DFT results

[r²SCAN+rVV10] C13H9I4N (P-1): nearest-neighbour C–H distance = 1.08 Å, nearest-neighbour C–C distance = 1.35 Å, nearest-neighbour C–N distance = 1.36 Å, nearest-neighbour C–I distance = 2.09 Å, nearest-neighbour I–I distance = 2.89 Å
[DFT-r2SCAN] DyNiSn (Pnma): real part of the dielectric function at 633 nm = 1.8, ε2 at 633 nm = 15
[DFT-r2SCAN] InAlTeO6 (P-31c): modulus of rigidity (G) = 93.6 GPa, Young modulus = 239 GPa, Poisson's coefficient ν = 0.28, density = 6.10 g/cc, incompressibility K = 176 GPa, universal anisotropy index (5G_V/GR + KV/KR − 6) = 0.18
[DFT-r2SCAN] Sr3Ag4In4 (Immm): spectral extent of optical hyperbolicity = 0.00 eV, mean interband ε″ (800–2500 nm) = 33
[DFT-HSE06] C6H10INO2 (P-1): calculated bandgap = 4.86 eV
[DFT-r2SCAN] Ir8In (I4/mmm): Ir 5d orbital occupancy per atom = 7.9, occupied Ir 5d band center relative to the Fermi level = -3.74 eV, In 5s orbital occupancy per atom = 1.1, occupied In 5s band center relative to the Fermi level = -7.64 eV, In 5p orbital occupancy per atom = 2.4, occupied In 5p band center relative to the Fermi level = -4.85 eV
[DFT-r2SCAN] Ca2Ag3InSn4 (P-4m2): average QTAIM charge of Ca = 1.45 e, average QTAIM charge of Ag = -0.56 e, average QTAIM charge of In = 0.16 e, average QTAIM charge of Sn = -0.35 e
[DFT-r2SCAN] W2Mn3Si (P63/mmc): net spin moment = 0.00 μ_B/atom
[r²SCAN+rVV10] K2PtCl6-type Rb2ZrCl6: conduction-band density-of-states effective mass = 9.7 m_e, effective density of states in the conduction band at room temperature = 7.6e+20 cm^-3, energy distance from the lowest conduction band to the next = 0.00 eV, hole effective mass mp* = 2.0 m_e, valence band DOS mass = 7.7 m_e, effective density of states for holes at room temperature = 5.4e+20 cm^-3
[DFT-r2SCAN] Y5MgAl3 (P6_3/mcm): real part of the dielectric function at 633 nm = -1.3, ε2 at 633 nm = 12
[DFT-HSE06] CaTi2O4 (I4_1/a): calculated bandgap = 2.28 eV
[DFT-r2SCAN] V6PtAs (Pm-3): density of states at the Fermi level with spin-orbit coupling = 1.18 per eV per atom
[DFT-r2SCAN] CsNdNb2O7 (P4/mmm): energy separation ΔE to the next valence band = 0.00 eV
[r²SCAN shifted to the HSE06 gap + SOC] Bi2ZrS5 (Cmcm): calculated E_onset − Eg = 0.20 eV, direct absorption edge (α = 10 μm⁻¹) = 1.94 eV, direct-transition absorption coefficient α(589 nm) = 16 per μm, photovoltaic efficiency limit of a 0.5 μm film from direct optical transitions = 24.6 %
[r²SCAN+rVV10] Ba5GaI5 (C2/m): unscreened plasma frequency = 0.62 eV, vF,rms = 1.91 ×10⁵ m/s, ρ0λ product = 271 ×10⁻¹⁶ Ω m², minimum plasma frequency = 0.56 eV, maximum plasma frequency = 0.67 eV, ρ0λ along the best axis = 229 ×10⁻¹⁶ Ω m²
[DFT-r2SCAN] Cs2PdCl2F4 (I4/mmm): average QTAIM charge of Cs = 0.92 e, average QTAIM charge of Pd = 1.58 e, average QTAIM charge of Cl = -0.44 e, average QTAIM charge of F = -0.63 e
[r²SCAN+rVV10] K3Np2ZrS6 (C2/m): nearest-neighbour Zr–S distance = 2.63 Å, nearest-neighbour Np–S distance = 2.79 Å, nearest-neighbour K–S distance = 3.11 Å
[DFT-r2SCAN] Y4AuSeS2 (P2/m): R at λ = 450 nm = 35 %, R at λ = 550 nm = 43 %, R at λ = 633 nm = 47 %, R at λ = 650 nm = 48 %
[DFT-HSE06] MnGeSe3 (R-3): calculated energy gap for one spin direction = 2.19 eV
[r²SCAN+U+rVV10] FeHfBr6 (C2/c): θCW = -4.8 K
[DFT-HSE06] CsRb2AgF4 (Cmcm): calculated Eg^dir = 4.68 eV, bandgap calculated with spin–orbit coupling (SOC) = 4.58 eV, calculated spin-orbit-corrected direct band-gap energy = 4.58 eV
[DFT-r2SCAN] MnNi6Ge (P4/mmm) (remark: metallic, and in good metals electrons carry most of the heat): Pugh's ductility index (B/G) = 2.15, speed of longitudinal sound waves = 5.97 km/s, shear-wave speed cs = 3.20 km/s, average speed of sound = 3.57 km/s, ΘD = 476 K, κph,min = 1.4 W/m-K
[DFT-r2SCAN] Au8Sn3 (C2/m): PDOS(EF) of gold 5d orbitals per eV per atom of Au = 0.078, PDOS(EF) of tin 5s orbitals per eV per atom of Sn = 0.072, PDOS(EF) of tin 5p orbitals per eV per atom of Sn = 0.39
[r²SCAN+U] PbMnOsO6 (P-31c): calculated bandgap = 0.00 eV